LaCuZn3 (space group P63/mmc) was studied in r²SCAN, where its interband part of Im ε(ω) at a photon energy of 3 eV equals 8.5 and its interband part of Im ε(ω) at a photon energy of 5 eV equals 6.9. NiAs-type CrSb (space group P63/mmc) was studied in r²SCAN, where its interband part of Im ε(ω) at a photon energy of 3 eV equals 17 and its interband part of Im ε(ω) at a photon energy of 5 eV equals 9.5. Within r²SCAN, Sc2RhSn6 (space group Cmmm) is found to have an interband part of Im ε(ω) at a photon energy of 3 eV of 18 and an interband part of Im ε(ω) at a photon energy of 5 eV of 9.5. Ti5H6 (space group Immm, orthorhombic) was studied in r²SCAN, where its interband part of Im ε(ω) at a photon energy of 0.5 eV equals 42, its interband part of Im ε(ω) at a photon energy of 0.75 eV equals 38, its interband part of Im ε(ω) at a photon energy of 1 eV equals 36, its interband part of Im ε(ω) at a photon energy of 1.25 eV equals 30, its interband part of Im ε(ω) at a photon energy of 1.5 eV equals 21 and its interband part of Im ε(ω) at a photon energy of 2 eV equals 18.